Simulation summary

## amorphous oxide with a metal composition of In:Ga:Zn = 3:1:1, In atom (neighbours O at 2.08, 2.15, 2.16, 2.23 and 2.30 Å; H at 1.97 Å; nearest metal Ga at 3.06 Å; 1.97 Å from the defect) at an O vacancy holding one H (charge +1; as H on metal; the missing O was bonded to 3 In; nearest metals In at 2.0 Å, In at 2.1 Å, In at 2.3 Å, Zn at 2.8 Å and Ga at 3.3 Å)
r2SCAN meta-GGA results
remark: not checked against measurements; a learned potential made the glass; includes a lasting rearrangement of the glass; without the cell's charged background, about 0.2 eV higher per unit of positive charge; with the core hole its sign may differ
initial-state In 1s binding-energy shift (relative to its element's mean in the defect-free film): 0.09 eV
initial-state In 1s binding-energy shift (relative to the same atom without the defect): 0.19 eV

## amorphous In-Zn oxide (In:Zn = 2:1), In atom (bonded to 5 O; 3.96 Å from the defect) at interstitial H (charge +1; as a hydroxyl; nearest metals Zn at 2.4 Å, In at 2.6 Å, In at 2.8 Å, In at 2.8 Å and In at 3.4 Å)
r2SCAN meta-GGA results
remark: not checked against measurements; a learned potential made the glass; includes a lasting rearrangement of the glass; without the cell's charged background, about 0.2 eV higher per unit of positive charge; with the core hole its sign may differ
initial-state In 1s binding-energy shift (relative to its element's mean in the defect-free film): 0.21 eV
initial-state In 1s binding-energy shift (relative to the same atom without the defect): 0.19 eV

## amorphous In-Ga oxide (In:Ga = 2:1), In atom (with a share of the trapped electrons; neighbours O at 2.14, 2.15, 2.24, 2.37 and 2.50 Å; nearest metal In at 2.77 Å; 2.98 Å from the defect) at interstitial H (charge -1; as a hydroxyl; nearest metals Ga at 2.4 Å, In at 2.7 Å, In at 2.8 Å, Ga at 2.8 Å and In at 3.0 Å)
r2SCAN meta-GGA results
remark: not checked against measurements; a learned potential made the glass; it may ionize in a larger cell; metals trap two of the electrons, and in HSE06 such forms are almost never as stable as charge +1; without the cell's charged background, about 0.2 eV higher per unit of positive charge; with the core hole its sign may differ
initial-state In 1s binding-energy shift (relative to its element's mean in the defect-free film): 0.08 eV
initial-state In 1s binding-energy shift (relative to the same atom without the defect): -0.14 eV

## amorphous oxide with a metal composition of In:Ga:Zn = 5:1:6, In atom (bonded to 5 O; to 6 O without the defect; 2.39 Å from the defect) at an O vacancy (charge 0; the missing O was bonded to 2 In and 2 Zn; nearest metals In at 1.7 Å, Zn at 1.7 Å, In at 2.4 Å, Zn at 2.7 Å and Zn at 3.1 Å)
r2SCAN meta-GGA results
remark: not checked against measurements; a learned potential made the glass; with the core hole its sign may differ
initial-state In 1s binding-energy shift (relative to its element's mean in the defect-free film): 0.17 eV
initial-state In 1s binding-energy shift (relative to the same atom without the defect): 0.17 eV

## amorphous In-Ga-Zn oxide (In:Ga:Zn = 2:1:3), In atom (bonded to 6 O; 2.63 Å from the defect) at interstitial H (charge +1; as a hydroxyl; nearest metals In at 2.5 Å, Zn at 2.6 Å, In at 2.6 Å, Zn at 2.7 Å and Zn at 2.8 Å)
r2SCAN meta-GGA results
remark: not checked against measurements; a learned potential made the glass; without the cell's charged background, about 0.2 eV higher per unit of positive charge; with the core hole its sign may differ
initial-state In 1s binding-energy shift (relative to its element's mean in the defect-free film): -0.11 eV
initial-state In 1s binding-energy shift (relative to the same atom without the defect): 0.27 eV

## amorphous oxide with a metal composition of In:Ga:Zn = 10:1:1, In atom (bonded to 5 O; 3.55 Å from the defect) at an O vacancy holding one H (charge +1; as H on metal; the missing O was bonded to 3 In and 1 Ga; nearest metals Ga at 1.9 Å, In at 2.3 Å, In at 2.5 Å, In at 2.8 Å and In at 3.5 Å)
r2SCAN meta-GGA results
remark: not checked against measurements; a learned potential made the glass; without the cell's charged background, about 0.2 eV higher per unit of positive charge; with the core hole its sign may differ
initial-state In 1s binding-energy shift (relative to its element's mean in the defect-free film): 0.41 eV
initial-state In 1s binding-energy shift (relative to the same atom without the defect): 0.01 eV

## amorphous In-Zn-O with In:Zn = 5:1, In atom (bonded to 5 O; 3.85 Å from the defect) at interstitial H (charge -1; as H on metal; nearest metals In at 1.7 Å, In at 1.8 Å, In at 2.7 Å, Zn at 3.4 Å and Zn at 3.6 Å)
r2SCAN meta-GGA results
remark: not checked against measurements; a learned potential made the glass; usually not the lowest form at this charge; without the cell's charged background, about 0.2 eV higher per unit of positive charge; with the core hole its sign may differ
initial-state In 1s binding-energy shift (relative to its element's mean in the defect-free film): -0.22 eV
initial-state In 1s binding-energy shift (relative to the same atom without the defect): 0.00 eV

## amorphous In-Zn-O with In:Zn = 1:2, In atom (with a share of the trapped electrons; neighbours O at 2.06, 2.18 and 2.23 Å; nearest metal Zn at 2.64 Å; 1.6 Å from the defect) at an O vacancy with one H 4.2 Å away (charge -1; as H on metal; the missing O was bonded to 2 In and 2 Zn; the metals nearest to the vacant site are In at 1.6 Å, Zn at 2.0 Å, Zn at 2.5 Å, In at 3.1 Å and Zn at 3.3 Å)
r2SCAN meta-GGA results
remark: not checked against measurements; a learned potential made the glass; it may ionize in a larger cell; metals trap two of the electrons, and in HSE06 such forms are almost never as stable as charge +1; without the cell's charged background, about 0.2 eV higher per unit of positive charge; with the core hole its sign may differ
initial-state In 1s binding-energy shift (relative to its element's mean in the defect-free film): 0.06 eV
initial-state In 1s binding-energy shift (relative to the same atom without the defect): 0.17 eV

## amorphous In-Ga-O with In:Ga = 3:1, In atom (with a share of the trapped electrons; neighbours O at 2.07, 2.13, 2.15 and 2.45 Å; nearest metal In at 2.91 Å; 2.76 Å from the defect) at interstitial H (charge -1; as a hydroxyl; nearest metals Ga at 2.7 Å, Ga at 2.7 Å, In at 2.8 Å, In at 2.8 Å and Ga at 3.2 Å)
r2SCAN meta-GGA results
remark: not checked against measurements; a learned potential made the glass; metals trap two of the electrons, and in HSE06 such forms are almost never as stable as charge +1; includes a lasting rearrangement of the glass; without the cell's charged background, about 0.2 eV higher per unit of positive charge; with the core hole its sign may differ
initial-state In 1s binding-energy shift (relative to its element's mean in the defect-free film): 0.14 eV
initial-state In 1s binding-energy shift (relative to the same atom without the defect): 0.30 eV

## amorphous oxide with a metal composition of In:Ga:Zn = 2:3:1, In atom (bonded to 5 O; 3.33 Å from the defect) at an O vacancy holding one H (charge -1; as H on metal; the missing O was bonded to 2 In and 2 Ga; nearest metals Ga at 1.8 Å, In at 2.4 Å, Ga at 2.5 Å, In at 3.1 Å and In at 3.3 Å)
r2SCAN meta-GGA results
remark: not checked against measurements; a learned potential made the glass; it may ionize in a larger cell; metals trap two of the electrons, and in HSE06 such forms are almost never as stable as charge +1; without the cell's charged background, about 0.2 eV higher per unit of positive charge; with the core hole its sign may differ
initial-state In 1s binding-energy shift (relative to its element's mean in the defect-free film): -0.03 eV
initial-state In 1s binding-energy shift (relative to the same atom without the defect): 0.30 eV

## amorphous In-Ga-O with In:Ga = 1:1, In atom (bonded to 6 O; 2.69 Å from the defect) at interstitial H (charge -1; as H on metal; nearest metals Ga at 1.6 Å, In at 2.0 Å, Ga at 2.7 Å, In at 2.7 Å and Ga at 3.3 Å)
r2SCAN meta-GGA results
remark: not checked against measurements; a learned potential made the glass; usually not the lowest form at this charge; without the cell's charged background, about 0.2 eV higher per unit of positive charge; with the core hole its sign may differ
initial-state In 1s binding-energy shift (relative to its element's mean in the defect-free film): 0.29 eV
initial-state In 1s binding-energy shift (relative to the same atom without the defect): 0.09 eV

## amorphous oxide with a metal composition of In:Ga:Zn = 4:1:1, In atom (bonded to 5 O; to 6 O without the defect; 2.17 Å from the defect) at an O vacancy (charge +2; the missing O was bonded to 4 In; nearest metals In at 2.2 Å, In at 2.4 Å, In at 2.5 Å, In at 2.7 Å and In at 3.6 Å)
r2SCAN meta-GGA results
remark: not checked against measurements; a learned potential made the glass; without the cell's charged background, about 0.2 eV higher per unit of positive charge; with the core hole its sign may differ
initial-state In 1s binding-energy shift (relative to its element's mean in the defect-free film): 0.76 eV
initial-state In 1s binding-energy shift (relative to the same atom without the defect): 0.40 eV